Simulation summary

ZnSe(010) surface (Pmmn), 12.3 Å film by SCAN+rVV10 (remark: doubtful: it includes the strain energy of another functional's geometry) => surface energy 0.3 J/m2; vs measured: ZnSe (F-43m): surface energy = 0.6 J/m² ((110) face, fracture energy, fracture experiments)
Mg3RhCu2(110) surface (P4/mmm), 6.6 Å film by r²SCAN+SOC => surface energy 1.3 J/m2